Pd$_5$Y$_2$SiGe [P4mm, no. 99] was studied in MS-PBEl (remark: doubtful: it includes the strain energy of another functional's geometry), where its Y$_2$Pd$_5$Si$_2$–Y$_2$Pd$_5$Ge$_2$ mixing energy (P4/mmm endmembers as reference) equals 0.795 meV per atom.